Simulation summary

Compound	Symmetry	System	Functional	ΔE_f [eV per atom]	measured
L12 SnPd3	-	-	r2SCAN meta-GGA	-0.50	-
rhombohedral MgCN2	No. 166	-	r²SCAN+rVV10	-0.79	formation enthalpy -61 kcal/mol (298 K)
monoclinic Rb3GeSe3	No. 12	-	r²SCAN+rVV10	-1.17	-
monoclinic RhCoSe4	No. 10	-	r2SCAN meta-GGA	-0.41	-
ZrNb5B4	P4/m	no spin	DFT (PBE)	-0.59	-
rhombohedral Hf4As2Te3	No. 160	-	r²SCAN+rVV10	-1.02	-
monoclinic NaLi5C3O9	No. 5	-	HSE06 hybrid DFT	-1.93	-
CsPbF3	R3c	-	r²SCAN+rVV10	-2.74	-
hexagonal InRh	No. 191	-	r2SCAN meta-GGA	-0.38	-
KCaNi2H6	Fm-3m	-	r2SCAN meta-GGA	-0.31	-
tetragonal PdMg2PrGe	No. 139	-	r2SCAN meta-GGA	-0.73	-
TiPtAl	P63/mmc	no spin	r2SCAN meta-GGA	-0.98	-
orthorhombic In2NiBa7	No. 44	-	r2SCAN meta-GGA	-0.15	-
tetragonal TiZnMgO4	No. 95	-	r2SCAN meta-GGA	-2.79	-
orthorhombic Ir6Mn6Re	No. 71	-	r2SCAN meta-GGA	-0.40	-
monoclinic AgAsSe2	No. 13	-	r2SCAN meta-GGA	-0.08	AgAsSe2 (phase not stated): formation enthalpy -54.4 kJ/mol (298 K, EMF)
orthorhombic SnGeS2	No. 26	-	optB86b-vdW	-0.42	-
orthorhombic FeCuTeS	No. 24	-	r2SCAN meta-GGA	-0.28	-
Mn2WMoO6	P1	-	r²SCAN+U	-2.02	-
CaNi2Si5	P4mm	-	r2SCAN meta-GGA	-0.39	-
CsCl-type ZnZr	-	-	DFT (PBE)	-0.29	-
RaTiO3	Cmcm	-	r²SCANh	-3.29	-
cubic MnNa2O4	No. 227	-	r2SCAN meta-GGA	-1.71	MnNa2O4 (phase not stated): formation enthalpy -1146 kJ/mol
Eu2(CN2)F2	I4/mmm	-	r2SCAN meta-GGA	-2.25	-